DFT results

low-cristobalite SiO₂ (101) facet terminated by single silanols at 4.9/nm², C atom (in C10H15Sr; bonded to 3 H and C; one of 5 alike) of reacted Sr(C5Me5)2 (split into C10H15Sr (on O) and C10H16 (with H from the slab, with no bond to the surface)), surface coverage 0.61 nm⁻² by PBEsol ΔSCF on r²SCAN+rVV10 geometries (remark: not checked against measurements; other products may be lower) -> core-level C 1s binding-energy shift (relative to C bonded to 3 H and C in gaseous Sr(C5Me5)2) -0.45 eV
clean Ru(0001), C atom (bonded to 3 H and C; one of 12 alike) of intact adsorbed Hf(OtBu)4, surface coverage 0.63 nm⁻² by PBEsol ΔSCF on r²SCAN+rVV10 geometries (remark: not checked against measurements) -> core-level C 1s binding-energy shift (relative to C bonded to 3 H and C in gaseous Hf(OtBu)4, after adding the adsorbate-free surface's work function) -0.56 eV
SiO₂ on the {0001} faces of 4H-SiC (structural model 4), C atom (bonded to 1 C at 1.65 Å and 3 Si at 1.91 to 1.94 Å; 1.3 Å from the defect's centre; 1.3 Å into the 4H-SiC from the interface at the Si face (0001) of 4H-SiC) at a regular C-C bond with added O (charge 0; 0.5 Å into the 4H-SiC from the interface at the Si face (0001) of 4H-SiC) in a stack by PBEsol ΔSCF on HSE06 geometries (remark: atoms' shifts narrowly missed their lab check; one small model of the interface; a bond of the stack has broken; the named bond stays whole, and another breaks) -> C 1s CLS vs. the same atom with the defect absent -0.07 eV, initial-state contribution to the C 1s core-level shift relative to the same atom without the defect -0.05 eV, core-hole screening contribution to the C 1s shift with respect to the same atom in the absence of the defect -0.02 eV
clean Si₀.₅Ge₀.₅(100)-p(2×2) with buckled dimers, C atom (bonded to 3 H and Si; one of 3 alike) of intact adsorbed SiHMe3, surface coverage 0.82 nm⁻² by r²SCAN ΔSCF on r²SCAN+rVV10 geometries (remark: not checked against measurements; one random arrangement of the alloy) -> core-level C 1s binding-energy shift (relative to C bonded to 3 H and Si in gaseous SiHMe3) -0.47 eV, initial-state part of the C 1s shift (relative to C bonded to 3 H and Si in gaseous SiHMe3) 1.27 eV, final-state (screening) part of the C 1s shift (relative to C bonded to 3 H and Si in gaseous SiHMe3) -1.74 eV
hydroxylated monoclinic HfO2(-111), with 2.3 terminal OH and 2.3 bridging OH per nm², C atom (bonded to 3 H and Zn) of intact adsorbed ZnMe2, coverage 0.76 per nm² by r²SCAN ΔSCF on r²SCAN+rVV10 geometries (remark: not checked against measurements) -> core-level C 1s binding-energy shift (relative to C bonded to 3 H and Zn in gaseous ZnMe2) -1.13 eV, initial-state part of the C 1s shift (relative to C bonded to 3 H and Zn in gaseous ZnMe2) 0.24 eV, final-state (screening) part of the C 1s shift (relative to C bonded to 3 H and Zn in gaseous ZnMe2) -1.37 eV
hydroxylated m-ZrO₂(1̄11) slab with 4.5 bridge-bonded OH per nm² of surface, C atom (bonded to 2 H, C and Si) of intact adsorbed Si(nPr)(OMe)3, surface coverage 0.75 nm⁻² by HSE06 ΔSCF on r²SCAN+rVV10 geometries (remark: not checked against measurements; a bond of the surface opens) -> core-level C 1s binding-energy shift (relative to C bonded to 2 H, C and Si in gaseous Si(nPr)(OMe)3) -0.57 eV